Simulation summary

trigonal AlB2P2Sb (space group P3m1) by SevenNet-l3i5 (machine-learned potential) -> c44 53.96 GPa, ν_VRH 0.224, calculated Vickers hardness (empirical relation) 8.640 GPa, longitudinal sound velocity vl (polycrystalline) 6.390 km s⁻¹, vt (polycrystal) 3.810 km s⁻¹, Debye temperature derived from elastic moduli 495.1 K